Simulation summary

formula, theory, remark, result
"Sn_Al in IrAl(110) (Al/Ir-terminated, site depth 4.4 Å)", rev-vdW-DF2, -, height of the tin atom over the uppermost atoms of the pristine surface -4.34 Å; off-site displacement of Sn 0.05 Å; distance between Sn and the closest Ir atom 2.62 Å; distance between Sn and the closest Al atom 3.02 Å; Bader charge of the tin atom 0.95 e; largest shift in a host atom's position 0.13 Å
Sn in place of one Al atom in the top plane of the Al/Rh-terminated RhAl(110) surface, rev-vdW-DF2, -, height of the tin atom over the uppermost atoms of the pristine surface 0.51 Å; off-site displacement of Sn 0.51 Å; distance between Sn and the closest Rh atom 2.70 Å; distance between Sn and the closest Al atom 3.05 Å; Bader charge of the tin atom 0.41 e; largest shift in a host atom's position 0.05 Å
Sn in place of one W atom 3.1 Å below the Si-terminated tetragonal WSi2(112) surface, rev-vdW-DF2, "metastable, as a structure with a displaced host atom lies lower", height of the tin atom over the uppermost atoms of the pristine surface -2.72 Å; off-site displacement of Sn 0.43 Å; distance between Sn and the closest Si atom 2.75 Å; distance between Sn and the closest W atom 2.96 Å; Bader charge of the tin atom 0.36 e; largest shift in a host atom's position 1.09 Å
substitutional tin impurity on a host site 4.0 Å below the stepped (321) face of molybdenum, rev-vdW-DF2, -, height of the tin atom over the uppermost atoms of the pristine surface -4.00 Å; off-site displacement of Sn 0.02 Å; distance between Sn and the closest Mo atom 2.79 Å; Bader charge of the tin atom -0.14 e; largest shift in a host atom's position 0.10 Å